Formula  Symmetry  System  Functional  Remark  Result
wurtzite AlN  P6_3mc  defect pair of a substitutional calcium impurity at the aluminum site and a substitutional magnesium impurity at the aluminum site (CaAl–MgAl), charge -1, spin 1/2, about Cs symmetry, nucleus: Al with 4 N at 1.86 to 1.89 Å, 1.86 Å from the atom with the most spin, mean of 2 alike  DD-PBE0 on HSE06 geometries  -  aluminum-27 nuclear quadrupole coupling eQV_zz/h -4.12 MHz; N↑ − N↓ in the atom's Voronoi cell -0.002 electrons
HfZrO4  Pc  defect pair of a substitutional aluminum impurity at the hafnium site and a substitutional carbon impurity at the oxygen site (AlHf–CO), polar orthorhombic phase, Hf and Zr in alternate (001) planes, charge 0, spin 1/2, on the O site with 2 Hf and 1 Zr at a mean 2.11 Å, about C1 symmetry, nucleus: Al with 3 O at 1.77 to 1.85 Å and 1 C at 1.93 Å, part of the defect, 1.93 Å from the atom with the most spin  DD-PBE0 on HSE06 geometries  -  aluminum-27 nuclear quadrupole coupling eQV_zz/h -19.2 MHz; N↑ − N↓ in the atom's Voronoi cell 0.012 electrons
α-Al2O3  R-3c  defect pair of a substitutional hafnium impurity at the aluminum site and a substitutional hafnium impurity at the aluminum site (HfAl–HfAl), charge -1, spin 1/2, about Ci symmetry, nucleus: Al with 6 O at 1.74 to 2.05 Å, 3.34 Å from the atom with the most spin, mean of 2 alike  DD-PBE0 on HSE06 geometries  -  aluminum-27 nuclear quadrupole coupling eQV_zz/h -10.2 MHz; N↑ − N↓ in the atom's Voronoi cell 0.003 electrons
β-Ga2O3  -  defect pair of a substitutional aluminum impurity at the gallium site and a substitutional iron impurity at the gallium site (AlGa–FeGa), charge +1, spin 2, on the Ga site with 6 O at a mean 2.00 Å and the Ga site with 6 O at a mean 2.00 Å, about C1 symmetry, nucleus: Al with 6 O at 1.87 to 1.99 Å, part of the defect, 3.07 Å from the atom with the most spin  r2SCAN on HSE06 geometries  the ground state is unsure  aluminum-27 nuclear quadrupole coupling eQV_zz/h 4.97 MHz; N↑ − N↓ in the atom's Voronoi cell 0.003 electrons
cubic diamond (C)  -  defect pair of an aluminum substitutional and the carbon self-interstitial (Al_C–C_i), charge -2, spin 1/2, about Cs symmetry, nucleus: Al with 5 C at 1.80 to 2.04 Å, part of the defect, 2.4 Å from the atom with the most spin  PBEsol on HSE06 geometries  -  aluminum-27 nuclear quadrupole coupling eQV_zz/h -7.66 MHz; N↑ − N↓ in the atom's Voronoi cell 0.002 electrons
HfO2  Pca2_1  defect pair of a substitutional aluminum impurity at the hafnium site and an interstitial hydrogen atom (Al_Hf–H_i), charge -1, spin 1/2, about C1 symmetry, nucleus: Al with 6 O at 1.87 to 2.04 Å, part of the defect, 3.9 Å from the atom with the most spin  DD-PBE0 on HSE06 geometries  this charge is never the stable one; the electron may be partly the host's own  aluminum-27 nuclear quadrupole coupling eQV_zz/h 3.00 MHz; N↑ − N↓ in the atom's Voronoi cell 0.000 electrons
rock-salt MgO  -  defect pair of a substitutional aluminum impurity at the magnesium site and a substitutional nitrogen impurity at the oxygen site (AlMg–NO), charge +1, spin 1/2, about C2v symmetry, nucleus: Al with 5 O at 1.95 to 1.99 Å and 1 N at 1.98 Å, part of the defect, 1.98 Å from the atom with the most spin  r2SCAN on HSE06 geometries  -  aluminum-27 nuclear quadrupole coupling eQV_zz/h -5.64 MHz; N↑ − N↓ in the atom's Voronoi cell -0.007 electrons
hexagonal La2O3  -  defect pair of a substitutional aluminum impurity at the lanthanum site and a substitutional nitrogen impurity at the oxygen site (AlLa–NO), charge +2, spin 1/2, on the O site with 4 La at a mean 2.39 Å, about C1 symmetry, nucleus: Al with 3 O at 1.78 Å and 1 N at 1.94 Å, part of the defect, 1.94 Å from the atom with the most spin  HSE06  -  aluminum-27 nuclear quadrupole coupling eQV_zz/h -9.26 MHz; asymmetry parameter of the electric-field-gradient (EFG) tensor 0.61; N↑ − N↓ in the atom's Voronoi cell 0.005 electrons; s-orbital spin population in the atom's PAW sphere -0.003 electrons; p-projected spin magnetization within the atom's PAW sphere -0.002 electrons; atomic d spin population ρ_d (PAW sphere) 0.003 electrons